Simulation summary

Within optPBE-vdW, Ge substituting for Si (6-fold site) in TiCoSi4 (space group R-3m) (1 in 16) is found to have a density of states within about 0.4 eV of the Fermi level of 0.350 states/eV per atom.